DFT results

Q: What does GGA-PBEsol give for a neutral indium-on-zirconium antisite defect (14-fold site) in hexagonal Zr6MnIn2 in P-62m (periodic cell with 27 atoms)?
A: The D(E) averaged from about 0.4 eV below to about 0.4 eV above EF is 1.036 states/eV per atom.

Q: What does r²SCAN give for tetragonal Zr2MoGe2 in P4/mbm?
A: The average volume per atom is 18 Å³ per atom.

Task: estimate the GGA-PBEsol result for CdZn5Se4S2 in P31m.
Answer: C33 124.0 GPa, C44 22.33 GPa, highest zone-center phonon frequency of the computed cell 305.2 cm^-1, isotropic Poisson ratio (VRH) 0.322, longitudinal sound speed in the polycrystalline material 4.450 km s⁻¹ and aggregate shear-wave velocity VS 2.279 km s⁻¹

Q: What does BEEF-vdW give for a sheet of CaMnCl4 in P2/m (2 layers)?
A: The maximum local spin moment is 4.493 μ_B.

Q: What does BLYP give for orthorhombic Mg2Hf2SbAs in Cmcm (remark: doubtful: it includes the strain energy of another functional's geometry)?
A: The E_mix (ref. MgHfSb and MgHfAs, both I4/mmm) is 18.52 meV/atom.

Task: estimate the r²SCAN result for Lu substituting for Zr in AgFeZr2F11 in C2/m (1 in 4).
Answer: lattice parameter a 9.157 Å, unit cell dimension b 6.910 Å, cell parameter along the c axis 7.685 Å, average distance from the dopant site to its 7 nearest neighbors 2.182 Å and relative variation of the volume per atom -2.270 %

Q: What does r²SCAN give for the (110) surface of MnFe4Al3 in P4/mmm (7.9 Å film) (remark: doubtful)?
A: The E_vac − EF is 4.4 eV.

Q: What does HSE give for the (010) facet of orthorhombic Mg5Rh6Sn in Cmmm (6.6 Å thick film) (remark: doubtful)?
A: The E_vac − EF is 4.3 eV.